DFT results

[DFT (r2SCAN)] Zn14Ru3La2 (R-3m, #166): D_calc = 8.03 g/cc, decomposition energy (negative if stable) = -8 meV atom⁻¹, cohesion energy = 2.77 eV atom⁻¹, electronic density of states at the Fermi level N(EF) = 0.50 per eV per atom
[r2SCAN+U] V3O4F2 (Pmn21, #31): net spin moment = 0.6 μ_B/atom